Simulation summary

According to HSE06 on r2SCAN geometries, a Zn atom (bonded to 4 O; 3.27 Å from the defect) at an O vacancy (charge 0; the missing O was bonded to 4 Zn; nearest metals Zn at 1.7 Å, Zn at 1.8 Å, Zn at 1.9 Å, Zn at 2.1 Å and Zn at 3.2 Å) in amorphous In-Zn-O with In:Zn = 1:5 (remark: such values missed their lab check; a learned potential made the glass; it may ionize in a larger cell) has a ⁶⁷Zn quadrupole coupling constant (C_Q) of 30.0 MHz.

At the DFT-r2SCAN level, a Zn atom (bonded to 4 O; 3.25 Å from the defect) at interstitial H (charge -1; as a hydroxyl; nearest metals Zn at 2.4 Å, Ga at 2.4 Å, Zn at 2.4 Å, Zn at 2.7 Å and Ga at 3.1 Å) in amorphous indium gallium zinc oxide with an atomic ratio of In:Ga:Zn = 2:1:3 (remark: such values missed their lab check; a learned potential made the glass; it may ionize in a larger cell; metals trap two of the electrons, and in HSE06 such forms are almost never as stable as charge +1) shows a ⁶⁷Zn quadrupole coupling constant (C_Q) of 24.9 MHz and an asymmetry η_Q of the quadrupole coupling tensor of 0.34.

At the HSE06 on r2SCAN geometries level, a Zn atom (bonded to 4 O; 3.18 Å from the defect) at an O vacancy holding one H (charge -1; as H on metal; the missing O was bonded to 1 Ga and 2 Zn; nearest metals Zn at 1.3 Å, Zn at 2.0 Å, Ga at 2.7 Å, Ga at 3.2 Å and Ga at 3.4 Å) in amorphous Ga-Zn-O with Ga:Zn = 1:2 (remark: such values missed their lab check; a learned potential made the glass; metals trap two of the electrons, and in HSE06 such forms are almost never as stable as charge +1; the sign means little, as η is near 1) shows a ⁶⁷Zn quadrupole coupling constant (C_Q) of -13.3 MHz.

At the DFT-r2SCAN level, a Zn atom (bonded to 3 O and 1 H; to 4 O without the defect; 1.73 Å from the defect) at an O vacancy holding two H (charge +2; as one H on metal and a hydroxyl; the missing O was bonded to 1 Ga and 3 Zn; nearest metals Ga at 1.7 Å, Zn at 2.1 Å, Zn at 2.1 Å, Zn at 2.3 Å and Zn at 3.4 Å) in amorphous Ga-Zn-O with Ga:Zn = 1:5 (remark: such values missed their lab check; a learned potential made the glass) shows a ⁶⁷Zn quadrupole coupling constant (C_Q) of -18.0 MHz and an asymmetry η_Q of the quadrupole coupling tensor of 0.65.

At the HSE06 on r2SCAN geometries level, a Zn atom (bonded to 4 O; 3.88 Å from the defect) at an O vacancy holding one H (charge +1; as H on metal; the missing O was bonded to 4 Zn; nearest metals Zn at 1.8 Å, Zn at 2.1 Å, Zn at 2.7 Å, Zn at 2.8 Å and Ga at 3.5 Å) in amorphous indium gallium zinc oxide with an atomic ratio of In:Ga:Zn = 1:3:6 (remark: such values missed their lab check; a learned potential made the glass) shows a ⁶⁷Zn quadrupole coupling constant (C_Q) of 17.2 MHz.

At the DFT-r2SCAN level, a Zn atom (bonded to 4 O at 1.98 to 2.00 Å) in amorphous indium gallium zinc oxide with an atomic ratio of In:Ga:Zn = 5:1:6 (defect-free, quenched sample 7) (remark: such values missed their lab check; a learned potential made the glass) shows a ⁶⁷Zn quadrupole coupling constant (C_Q) of -12.8 MHz and an asymmetry η_Q of the quadrupole coupling tensor of 0.86.

At the DFT-r2SCAN level, a Zn atom (bonded to 4 O; to 5 O without the defect; 2.14 Å from the defect) at an O vacancy holding one H (charge -1; as H on metal; the missing O was bonded to 1 In and 3 Zn; nearest metals Zn at 1.3 Å, In at 2.0 Å, Zn at 2.1 Å, Zn at 2.3 Å and Zn at 3.1 Å) in amorphous In-Zn-O with In:Zn = 1:3 (remark: such values missed their lab check; a learned potential made the glass; it may ionize in a larger cell; metals trap two of the electrons, and in HSE06 such forms are almost never as stable as charge +1; the sign means little, as η is near 1) shows a ⁶⁷Zn quadrupole coupling constant (C_Q) of 9.0 MHz and an asymmetry η_Q of the quadrupole coupling tensor of 1.

According to HSE06 on r2SCAN geometries, a Zn atom (with a share of the trapped electrons; neighbours O at 1.94, 1.97 and 2.07 Å; nearest metal Zn at 2.51 Å; 1.54 Å from the defect) at an O vacancy (charge 0; the missing O was bonded to 2 In and 2 Zn; nearest metals Zn at 1.5 Å, Zn at 1.6 Å, In at 2.3 Å, In at 2.6 Å and Zn at 2.9 Å) in amorphous In-Zn-O with In:Zn = 1:2 (remark: such values missed their lab check; a learned potential made the glass; the sign means little, as η is near 1) has a ⁶⁷Zn quadrupole coupling constant (C_Q) of 15.5 MHz and an asymmetry η_Q of the quadrupole coupling tensor of 0.92.

At the LAK on r2SCAN geometries level, a Zn atom (bonded to 4 O; 2.44 Å from the defect) at interstitial H (charge +1; as a hydroxyl; nearest metals Zn at 2.4 Å, Zn at 2.4 Å, Zn at 2.6 Å, Ga at 2.7 Å and Zn at 2.7 Å) in amorphous Ga-Zn-O with Ga:Zn = 1:1 (remark: such values missed their lab check; a learned potential made the glass; includes a lasting rearrangement of the glass) shows a ⁶⁷Zn quadrupole coupling constant (C_Q) of 16.7 MHz.

According to LAK on r2SCAN geometries, a Zn atom (bonded to 4 O; 2.83 Å from the defect) at an O vacancy (charge +2; the missing O was bonded to 2 Ga and 1 Zn; nearest metals Ga at 1.6 Å, Ga at 2.4 Å, Zn at 2.8 Å, Ga at 3.4 Å and Ga at 3.6 Å) in amorphous Ga-Zn-O with Ga:Zn = 5:1 (remark: such values missed their lab check; a learned potential made the glass) has a ⁶⁷Zn quadrupole coupling constant (C_Q) of 30.2 MHz.

At the LAK on r2SCAN geometries level, a Zn atom (neighbours O at 1.84, 1.85 and 1.99 Å; nearest metal Ga at 2.96 Å; 2.58 Å from the defect) at an O vacancy (charge +2; the missing O was bonded to 2 Ga and 1 Zn; nearest metals Zn at 2.6 Å, Ga at 2.9 Å, Ga at 3.0 Å, Zn at 3.1 Å and Zn at 3.2 Å) in amorphous indium gallium zinc oxide with an atomic ratio of In:Ga:Zn = 1:1:2 (remark: such values missed their lab check; a learned potential made the glass; includes a lasting rearrangement of the glass) shows a ⁶⁷Zn quadrupole coupling constant (C_Q) of 51.3 MHz and an asymmetry η_Q of the quadrupole coupling tensor of 0.62.